First-principles data

La3NiInS7 (space group P63), at 600 K | r2SCAN | frequency below which heat is carried in 100 nm grains (50%) 34 cm-1 | frequency below which heat is carried in 100 nm grains (90%) 95 cm-1
monoclinic CrKO$_{7}$V$_{2}$ (space group P2/c, monoclinic), at 300 K | r2SCAN+U | median speed (heat carriers along the worst direction) 1.2 km/s | median lifetime (heat carriers along the worst direction) 7.3 ps
monoclinic Br$_{4}$Nb (space group C2/m, monoclinic) | r2SCAN+rVV10 | rms displacement along one axis at 298 K (Nb) 0.120 Å | rms displacement along one axis at 298 K (Br) 0.146 Å
spinel MgS$_{4}$Sc$_{2}$, electrons as charge carriers | HSE06 + SOC | highest power factor over relaxation time (with a coefficient of at least 100 microvolt per K, 300 K) 3.1 ×10¹⁰ W/(m K² s) | highest power factor over relaxation time (with a coefficient of at least 100 microvolt per K, 600 K) 26 ×10¹⁰ W/(m K² s)
cubic Ag$_{3}$NbSe$_{4}$ (space group P$\bar{4}$3m, cubic), at 300 K | r2SCAN+rVV10 | frequency below which heat is carried in 100 nm grains (50%) 26 cm-1 | frequency below which heat is carried in 100 nm grains (90%) 53 cm-1
tetragonal AsBa$_{2}$BiCa$_{2}$O (space group I4mm, tetragonal) | r2SCAN and r2SCAN+rVV10 | static permittivity 20.6
Lu2Ti4O11 (space group C2/c) | r2SCAN | static permittivity 34.2
orthorhombic MoO$_{3}$Y (space group Pnma, orthorhombic) | r2SCAN+U | volume 12.4 Å³ per atom
tetragonal Al$_{2}$O$_{6}$Sr$_{3}$ (space group I4/mmm, tetragonal) | r2SCAN | isochoric specific heat at 298 K 0.518 J/(g K)
orthorhombic LiMgN, at 600 K | r2SCAN | lattice thermal conductivity (a) 4.6 W/(m K) | lattice thermal conductivity (b) 5.0 W/(m K) | lattice thermal conductivity (c) 4.9 W/(m K)
rhombohedral BiO$_{3}$Y (space group R3c, rhombohedral) | r2SCAN | highest phonon frequency 609 cm-1 | mean phonon frequency 274 cm-1 | Debye temperature of the mean phonon frequency 526 K | widest phonon gap 31 cm-1 | zero point energy 51.0 meV/atom | isochoric specific heat at 298 K 0.303 J/(g K)
monoclinic Ba$_{2}$S$_{4}$V (space group P2$_{1}$/m, monoclinic) | r2SCAN+U+rVV10 and HSE06 | static permittivity 12.1
C14 Al$_{2}$Hf, electrons as charge carriers | r2SCAN + SOC (remark: The undoped crystal's own electrons and holes change the coefficient by 10 μV/K or more up to 10²¹ per cm³ at 300 K, up to 10²¹ at 600 K and up to 10²¹ at 900 K, and the second set's often at heavier doping and lower temperature too. Those values hang on the overlap, and on giving electrons and holes the same relaxation time. HSE06 gives these bands no gap) | Seebeck coefficient at 300 K (doping 1e+18 per cm³) -12 μV/K | Seebeck coefficient at 300 K (doping 1e+19 per cm³) -12 μV/K | Seebeck coefficient at 300 K (doping 1e+20 per cm³) -16 μV/K | Seebeck coefficient at 300 K (doping 1e+21 per cm³) -31 μV/K
Sr4AlRuO8 (space group Cmmm), at 300 K | r2SCAN | frequency below which heat is carried (50%) 72 cm-1 | frequency below which heat is carried (90%) 245 cm-1
monoclinic BaFS (space group C2/m, monoclinic), electrons as charge carriers | HSE06 + SOC | Seebeck coefficient at 300 K (doping 1e+18 per cm³) -648 μV/K | Seebeck coefficient at 300 K (doping 1e+19 per cm³) -451 μV/K | Seebeck coefficient at 300 K (doping 1e+20 per cm³) -259 μV/K | Seebeck coefficient at 300 K (doping 1e+21 per cm³) -104 μV/K
triclinic F$_{2}$FeO$_{8}$P$_{2}$V (space group P$\bar{1}$, triclinic) | r2SCAN+U and HSE06 | strongest infrared line 824 cm-1 | strongest infrared line's intensity 5052 km/mol | total infrared intensity 22267 km/mol | highest polar longitudinal frequency 1241 cm-1